DFT results

W substituting for Mo in Ba2YMoO6 (space group Fm-3m) (1 in 4) was studied in r²SCAN+SOC (remark: doubtful: it includes the strain energy of another functional's geometry), where its substitution energy equals -0.7 eV.
Within HSE06+D3, Zr2SO3I4 (space group P1) is found to have a volume of 29 Å³ per atom.
Within MACE-MPA-0 (machine-learned potential), Al incorporated on the Zn sublattice (AlZn) (site 5 of 7) in CdZn7Te8 (space group P3m1) (1 of 21 replaced) is found to have a substitution energy of 0.4 eV.
A two-dimensional (2D) nanosheet of Sr2FeO3Br (space group P4/nmm) (2-layer slab) was studied in r²SCAN+D3(BJ), where its cleavage energy equals 0.3 J/m².